AlN(10-10) (clean surface), N atom (in C2H6N; bonded to 2 C, and to Al of the surface) of reacted Sn(NMe2)4 (split into C4H12N2Sn (on Al and N), C2H6N (on Al and N) and C2H6N (on Al)), coverage 0.59 per nm² / HSE06 ΔSCF on r2SCAN+rVV10 geometries (remark: not checked against measurements; other products may be lower) / N 1s BE shift vs. N bonded to 2 C and Sn in Sn(NMe2)4(g) -0.79 eV
bare alpha-Al2O3 (0001), N atom (bonded to H, and to O and Al of the surface; donating an H bond to O) of intact adsorbed NH, coverage 0.73 per nm² / HSE06 ΔSCF on r2SCAN+rVV10 geometries (remark: not checked against measurements; less sure, as electrons probably drifted into a level that the hole pulls down) / XPS chemical shift of N 1s vs. N bonded to 3 H in NH3(g) -1.66 eV
hydroxyl-terminated hexagonal La2O3(0001) with a surface OH density of 10.0 nm⁻², N atom (in C8H24N4Ta; bonded to 2 C and Ta; accepting an H bond from O; one of 4 alike) of the adsorbed product of the step O-H* + Ta(NMe2)5 → O-Ta(NMe2)4* + HNMe2, coverage 0.83 per nm² / PBEsol ΔSCF on r2SCAN+rVV10 geometries (remark: not checked against measurements; one of several forms of this termination; the surface is metastable, as it has a lower form; the product may have lower forms; a little less sure, as it converged slowly) / shift of the N 1s binding energy relative to N bonded to 2 C and Ta in gaseous Ta(NMe2)5, mean over 5 alike atoms -1.66 eV
β-Si3N4 (P6_3/m), Mg_Si-Mg_Si pair, charge -2, atom: N with 2 Si at 1.62 to 1.65 Å and 1 Mg at 1.93 Å, 1.9 Å from the defect / PBEsol ΔSCF on r2SCAN geometries (remark: such values missed their lab check) / N 1s binding energy shift with respect to the corresponding site in the pristine bulk -2.46 eV / N 1s binding energy minus its site-averaged value in the defect-free lattice -2.37 eV